Simulation summary

KPdF3 [Pm-3m] by r2SCAN -> formation energy per atom -2.04 eV atom⁻¹
monoclinic ScTi$_{3}$Cl$_{8}$ [P2] by r2SCAN+U+rVV10 -> volume 22.6 Å³/atom
rhombohedral BiSiSe$_{3}$ [R-3] by r2SCAN+rVV10 -> magnetic moment per atom 0.00 μ_B/atom
tetragonal MnIrP [P4/nmm] by r2SCAN -> maximum on-site magnetic moment 3.60 μB, magnetic polarization J 0.00 T, modulus of the electron spin polarization P(E$_{F}$) 0.0 %, min(E$_{non}$-FM) − E$_{FM}$ -12 meV per magnetic atom